First-principles data

rev-vdW-DF2 run on ZrPtSSe3 [P3m1], I substituting for S, 1 in 4 finished: a = 3.723 Å, cell length c = 11.47 Å, doped-site bond distance d_avg, averaged over the 3 nearest neighbours = 2.730 Å, lattice volume change on a per-atom basis = 3.292 %
GGA-PBE run on GeSi3C3Sn [P3m1], Ga substituting for Si (next to 1 C), 1 in 12 finished: DOS near EF (about ±0.4 eV) = 0.131 states/eV per atom
GGA-PBE run on wurtzite zinc monoselenide, neutral selenium vacancy (V_Se), 36-atom cell finished: average displacement of first-nearest-neighbor atoms away from the defect site = -0.248 Å, largest displacement magnitude among host-lattice atoms = 0.618 Å
rev-vdW-DF2 run on WMoSeTe3 [P3m1], neutral tungsten on the selenium site (W_Se), 24-atom cell, from the pure elements finished: ΔEf = 5.29 eV
PET-OMAD-S (machine-learned potential) run on Al3InAsSb3 [Pm] finished: compression modulus = 50 GPa
HSE06@PBE run on silicon(IV) oxide (SiO2), (0001) film, about 7 Å thick, with S for the outermost O finished: E_vac − E_VBM = 7.96 eV
GGA-PBEsol run on TaNbAsP [Imm2] finished: E_form = -0.86 eV atom⁻¹
GGA-PBE run on PbAl2SnO6 [R3], P substituting for O (site 1 of 2), 8.33% P finished: a = 5.475 Å, cell length c = 14.45 Å, doped-site bond distance d_avg, averaged over the 3 nearest neighbours = 2.473 Å, lattice volume change on a per-atom basis = 8.605 %
HSE06@PBE run on Ge2Si(001) surface [Cmcm], 13.1 Å film, hydrogen-capped finished: E_vac − E_VBM = 4.60 eV
MACE-MPA-0+D3(BJ) (machine-learned potential) run on 2H-MoS2 [P63/mmc], neutral S interstitial, under +0.75% of biaxial strain in the (0001) plane, 24-atom cell, Mo-rich finished: ΔEf = 3.51 eV
GGA-PBE run on InSb3Te6 [Cm] (remark: doubtful) finished: DOS near EF (about ±0.2 eV) = 0.086 states/eV per atom
GGA-PBE run on ZnCd2Ga2GeO8 [Cm] finished: mean interatomic distance between cadmium and its 4 nearest neighbouring atoms = 2.237 Å, mean interatomic distance between zinc and its 4 nearest neighbouring atoms = 2.003 Å
PW91 run on Pb2GeSi9C12 [P3m1] finished: hole eff. mass (directional harmonic avg.) = 0.663 mₑ
GGA-PBE run on PdNiGe [P4/nmm] finished: DOS near EF (about ±0.2 eV) = 0.166 states/eV per atom
GGA-PBE run on In4GaP2As3 [Imm2] finished: V/N = 27.1 A^3/atom
GGA-PBE run on BaAl4 [I4/mmm], Ge substituting for Al (5-fold site), under +1.5% of biaxial strain in the (001) plane, 1 in 20 (remark: doubtful: it includes the strain energy of another functional's geometry) finished: energy of substitution = -0.17 eV
DFT-LDA run on Hf2ZrSSe5 [Cm] (remark: doubtful) finished: me* = 0.47 mₑ
r²SCAN run on AlB2N2P(100) surface [Imm2], 6.4 Å film finished: DOS near EF (about ±0.2 eV) = 0.076 states/eV per atom
revTPSS run on Ti5SiN8 [I-4], neutral N interstitial, 28-atom cell (remark: doubtful) finished: net μ_spin per cell = 1 Bohr magnetons
GGA-PBE run on K8Ag2Au2BiSb3 [Cm] finished: E_form = -0.45 eV atom⁻¹
rSCAN run on BaSrBi4O8, sheet (remark: doubtful) finished: E_vac − E_VBM = 5.13 eV
RPBE run on ordered NiGe0.5Si0.5 [Pmc21] finished: V/N = 13.4 A^3/atom
RPBE run on Cu3Pt [Pm-3m], (111) surface, 4.3 Å film (remark: doubtful) finished: DOS near EF (about ±0.2 eV) = 0.454 states/eV per atom
GGA-PBE run on zinc tin trioxide (ZnSnO3) [C2/m], (100) slab, 19.0 Å film finished: E_vac − E_CBM = 5.56 eV
GGA-PBE run on geversite (platinum diantimonide), (001) slab, 6.5 Å film finished: ⟨dNN⟩ = 2.624 Å, vertical distance between the film's topmost and bottommost nuclei = 4.601 Å, minimum distance between any two atoms = 2.622 Å
PET-OMat-S (machine-learned potential) run on MgZn3S2Se2(11-20) surface [P3m1], 6.0 Å film finished: E_surf = 0.35 J/m²
LAK run on NaNO2 [Imm2], (010) surface, 5.4 Å film (remark: doubtful: it includes the strain energy of another functional's geometry) finished: E_surf = 0.49 J/m²
GGA-PBEsol run on nickelous oxide (NiO) [Fm-3m], (001) slab, 10.2 Å film (remark: not the ground state) finished: ⟨dNN⟩ = 1.984 Å
GGA-PBE run on TaAl(11-20) surface [R-3m], 5.8 Å film finished: theoretical band gap = 0.00 eV [experimental value: bulk TaAl (phase not stated): band gap 0 eV (metallic, no gap)]
GGA-PBE run on wurtzite indium monoarsenide(11-20) surface [P63mc], 4.4 Å film finished: ⟨dNN⟩ = 2.615 Å, vertical distance between the film's topmost and bottommost nuclei = 2.700 Å, minimum distance between any two atoms = 2.615 Å
r²SCAN run on SnGeS3Se [C2/m], chlorine-for-sulfur substitution (Cl_S) (next to 1 Ge and 2 Sn), 1 in 12 finished: energy of substitution = -0.86 eV
GGA-PBE run on B2AsSb [P-4m2], silicon-for-arsenic substitution (Si_As), 1 in 8 finished: a = 3.560 Å, cell length c = 5.062 Å, doped-site bond distance d_avg, averaged over the 4 nearest neighbours = 2.083 Å, lattice volume change on a per-atom basis = -0.621 %